Computed values

Compound & Space group & System & Functional & Electron effective mass m* [m_0] \\
\hline
BiTlF$_{6}$ & #225 & uniaxial [001] strain of +2.4% & DFT-PBEsol & 0.40 \\